[GGA-PBEsol] Si2N2O, (010)-oriented slab, ~8 Å thick, outermost N replaced by Sb: average nearest-neighbor distance ⟨dNN⟩ = 1.756 Å, thickness between the outermost atoms = 8.986 Å, nearest-neighbour separation between a substitutional atom and the host film = 2.452 Å
[GGA-PBEsol] CsCl, (110) film, about 14 Å thick, with I for the outermost Cl: average nearest-neighbor distance ⟨dNN⟩ = 3.530 Å, thickness between the outermost atoms = 12.42 Å, nearest-neighbour separation between a substitutional atom and the host film = 3.550 Å
[GGA-PBE] PdPt3 (Pm-3m), (111) face, 6.9 Å slab: average nearest-neighbor distance ⟨dNN⟩ = 2.784 Å, film thickness (nucleus to nucleus) = 4.793 Å, shortest interatomic distance d_min = 2.780 Å
[GGA-PBE] ordered Ge0.5Si0.5O2 (C2221), (110) face, 15.2 Å slab: average nearest-neighbor distance ⟨dNN⟩ = 1.664 Å, film thickness (nucleus to nucleus) = 14.05 Å, shortest interatomic distance d_min = 1.621 Å
[GGA-PBE] ordered AlAs0.5Sb0.5 (R3m), (11-20) face, 10.6 Å slab: average nearest-neighbor distance ⟨dNN⟩ = 2.522 Å, film thickness (nucleus to nucleus) = 9.298 Å, shortest interatomic distance d_min = 2.447 Å
[GGA-PBEsol] Ge4S2SeTe (Cm), (010) face, 9.9 Å slab: average nearest-neighbor distance ⟨dNN⟩ = 2.481 Å, film thickness (nucleus to nucleus) = 8.218 Å, shortest interatomic distance d_min = 2.274 Å
[PBE+D3(BJ)] HfVSe2Te2 (Pm), isolated sheet, layer count 2: average nearest-neighbor distance ⟨dNN⟩ = 2.620 Å, thickness between the outermost atoms = 9.777 Å, average interlayer distance d = 6.332 Å
[GGA-PBE] TaNbC2 (R-3m), (10-10) surface, 4.6 Å film: average nearest-neighbor distance ⟨dNN⟩ = 2.058 Å, film thickness (nucleus to nucleus) = 3.439 Å, shortest interatomic distance d_min = 2.015 Å
[GGA-PBE] InBi (F-43m), (110) surface, 14.5 Å film: average nearest-neighbor distance ⟨dNN⟩ = 2.950 Å, film thickness (nucleus to nucleus) = 12.75 Å, shortest interatomic distance d_min = 2.937 Å
[GGA-PBE] Al2CS (R-3m), (11-20) face, 8.0 Å slab: average nearest-neighbor distance ⟨dNN⟩ = 2.110 Å, film thickness (nucleus to nucleus) = 6.778 Å, shortest interatomic distance d_min = 1.973 Å
[GGA-PBE] wurtzite ZnSe (P63mc), (10-10) face, 3.5 Å slab: average nearest-neighbor distance ⟨dNN⟩ = 2.402 Å, film thickness (nucleus to nucleus) = 1.685 Å, shortest interatomic distance d_min = 2.402 Å
[PBE+D3(BJ)] MoWSe4 (C2/m), sheet, 1 layer: average nearest-neighbor distance ⟨dNN⟩ = 2.532 Å, thickness between the outermost atoms = 3.360 Å, unit cell dimension a = 3.285 Å, cell length b = 5.690 Å
[GGA-PBE] hcp Ni (P63/mmc), (10-10) surface, 4.3 Å film: average nearest-neighbor distance ⟨dNN⟩ = 2.423 Å, film thickness (nucleus to nucleus) = 2.500 Å, shortest interatomic distance d_min = 2.423 Å
[GGA-PBE] NbSn2 (Fddd), (010) face, 9.9 Å slab: average nearest-neighbor distance ⟨dNN⟩ = 2.824 Å, film thickness (nucleus to nucleus) = 8.500 Å, shortest interatomic distance d_min = 2.689 Å
[GGA-PBEsol] LaYAl6 (P-6m2), (11-20) face, 16.1 Å slab: average nearest-neighbor distance ⟨dNN⟩ = 2.827 Å, film thickness (nucleus to nucleus) = 15.48 Å, shortest interatomic distance d_min = 2.706 Å
[GGA-PBEsol] anti-NiAs-type NbN, (10-10) face, 5.1 Å slab: average nearest-neighbor distance ⟨dNN⟩ = 2.117 Å, film thickness (nucleus to nucleus) = 3.786 Å, shortest interatomic distance d_min = 2.101 Å
[GGA-PBEsol] chalcopyrite MgGeAs2, (110) face, 4.2 Å slab: average nearest-neighbor distance ⟨dNN⟩ = 2.398 Å, film thickness (nucleus to nucleus) = 3.162 Å, shortest interatomic distance d_min = 2.328 Å
[PBE+D3(BJ)] Sb2Se3 (Pnma), isolated sheet, layer count 4: average nearest-neighbor distance ⟨dNN⟩ = 2.685 Å, thickness between the outermost atoms = 22.89 Å, average interlayer distance d = 5.890 Å
[GGA-PBEsol] Ca2N (R-3m), (11-20) face, 7.1 Å slab: average nearest-neighbor distance ⟨dNN⟩ = 2.218 Å, film thickness (nucleus to nucleus) = 5.363 Å, shortest interatomic distance d_min = 2.174 Å
[PBE+D3(BJ)] Ti4S4TeSe3 (P3m1), isolated sheet, layer count 2: average nearest-neighbor distance ⟨dNN⟩ = 2.464 Å, thickness between the outermost atoms = 9.214 Å, average interlayer distance d = 5.926 Å
[PBE+D3(BJ)] WMo2S6 (Cm), sheet, 1 layer: average nearest-neighbor distance ⟨dNN⟩ = 2.403 Å, thickness between the outermost atoms = 3.143 Å, unit cell dimension a = 3.155 Å, cell length b = 16.39 Å
[PBE+D3(BJ)] Al2TeSe (R3m), sheet, 1 layer: average nearest-neighbor distance ⟨dNN⟩ = 2.551 Å, thickness between the outermost atoms = 5.019 Å, unit cell dimension a = 3.903 Å
[PBE+D3(BJ)] 3R-MoS2 (R3m), isolated sheet, layer count 5: average nearest-neighbor distance ⟨dNN⟩ = 2.400 Å, thickness between the outermost atoms = 27.16 Å, average interlayer distance d = 6.008 Å
[r²SCAN] NaBiS2 (R-3m), (11-20) face, 4.1 Å slab: average nearest-neighbor distance ⟨dNN⟩ = 2.572 Å, film thickness (nucleus to nucleus) = 1.662 Å, shortest interatomic distance d_min = 2.518 Å
[GGA-PBE] Fe2CoNi (Cm), (010) face, 7.5 Å slab: average nearest-neighbor distance ⟨dNN⟩ = 2.403 Å, film thickness (nucleus to nucleus) = 6.152 Å, shortest interatomic distance d_min = 2.357 Å
[GGA-PBE] NaMnP (P4/nmm), (100) surface, 5.6 Å film: average nearest-neighbor distance ⟨dNN⟩ = 2.512 Å, film thickness (nucleus to nucleus) = 4.135 Å, shortest interatomic distance d_min = 2.251 Å
[GGA-PBE] wurtzite BP (P63mc), (10-10) surface, 8.3 Å film: average nearest-neighbor distance ⟨dNN⟩ = 1.909 Å, film thickness (nucleus to nucleus) = 6.503 Å, shortest interatomic distance d_min = 1.835 Å
[r²SCAN] W2MoSi6 (Fmmm), (100) face, 6.8 Å slab: average nearest-neighbor distance ⟨dNN⟩ = 2.535 Å, film thickness (nucleus to nucleus) = 4.585 Å, shortest interatomic distance d_min = 2.514 Å
[r2SCAN+rVV10] ordered W0.5Mo0.5Te2 (Cm), isolated sheet, thickness 1 layer: average nearest-neighbor distance ⟨dNN⟩ = 2.720 Å, thickness between the outermost atoms = 3.597 Å, unit cell dimension a = 3.539 Å, cell length b = 6.131 Å
[PBE+D3(BJ)] NbW3S8 (Cm), isolated sheet, layer count 2: average nearest-neighbor distance ⟨dNN⟩ = 2.410 Å, thickness between the outermost atoms = 9.108 Å, average interlayer distance d = 5.938 Å
[GGA-PBEsol] NiTe2, (10-10) film, about 10 Å thick, with P for the outermost Te: average nearest-neighbor distance ⟨dNN⟩ = 2.374 Å, thickness between the outermost atoms = 7.769 Å, nearest-neighbour separation between a substitutional atom and the host film = 2.180 Å
[LDA] TaV2W3 (Cmmm), (010) face, 6.7 Å slab: average nearest-neighbor distance ⟨dNN⟩ = 2.622 Å, film thickness (nucleus to nucleus) = 4.617 Å, shortest interatomic distance d_min = 2.588 Å